Computed values

Within r2SCAN, Ni2ZnB [C2/m] is found to have a states at the Fermi level of 0.34 per eV per atom.
Within r2SCAN, CoRuSi [P4/nmm] is found to have a states at the Fermi level of 0.69 per eV per atom.
Within r2SCAN, Ba₂Sr₃Zn₂ [Cmmm] is found to have a states at the Fermi level of 1.03 per eV per atom.
Within r2SCAN+rVV10, InGaTe [P3m1] is found to have a states at the Fermi level of 0.29 per eV per atom.
Within r2SCAN, MgTiCo₂ [Fm3̄m] is found to have a states at the Fermi level of 0.37 per eV per atom.
Within r2SCAN, SmCdGa [P6̄2m] is found to have a states at the Fermi level of 0.13 per eV per atom.
Within r2SCAN, La₂Pd₆Sn [P3̄m1] is found to have a states at the Fermi level of 0.69 per eV per atom.
Within r2SCAN, Sc₆Ni₅Ir [Cmmm] is found to have a states at the Fermi level of 0.63 per eV per atom.
Within r2SCAN+rVV10, La4BiAs3 [Pmmm] is found to have a states at the Fermi level of 0.045 per eV per atom.
SrCuAg [I-4m2] was studied in r2SCAN, where its states at the Fermi level equals 0.40 per eV per atom.
AgPtTe₄ [P2/m] was studied in r2SCAN+rVV10, where its states at the Fermi level equals 0.41 per eV per atom.
Hf₆AuSb₂ [P6̄2m] was studied in r2SCAN, where its states at the Fermi level equals 0.55 per eV per atom.
Within r2SCAN, SrNi₃Sn₂ [P6₃/mmc] is found to have a states at the Fermi level of 0.48 per eV per atom.
Within r2SCAN, Ca2Pt3Si5 [Ibam] is found to have a states at the Fermi level of 0.27 per eV per atom.
Ti₃Zn₂Al₄ [C2/m] was studied in r2SCAN, where its states at the Fermi level equals 0.39 per eV per atom.
Hf3TiSn2C2 [P3m1] was studied in r2SCAN, where its states at the Fermi level equals 0.40 per eV per atom.
Li15Au4 [I-43d] was studied in r2SCAN, where its states at the Fermi level equals 0.27 per eV per atom.
Within r2SCAN, Ca₄PtAg₃ [Pm] is found to have a states at the Fermi level of 0.45 per eV per atom.
Within r2SCAN, ZrTaNi6 [P-6m2] is found to have a states at the Fermi level of 0.41 per eV per atom.
Within r2SCAN, YMnCo₃B [P6/mmm] is found to have a states at the Fermi level of 0.61 per eV per atom.
Within r2SCAN, Y2Pt9Zn [P4/mmm] is found to have a states at the Fermi level of 0.72 per eV per atom.
Within r2SCAN, Pd₆AuSb [P4/mmm] is found to have a states at the Fermi level of 0.69 per eV per atom.
Within r2SCAN, BaMg₂Ag [Cmcm] is found to have a states at the Fermi level of 0.58 per eV per atom.
Ba₄Zn₃Ge [Pmm2] was studied in r2SCAN, where its states at the Fermi level equals 0.71 per eV per atom.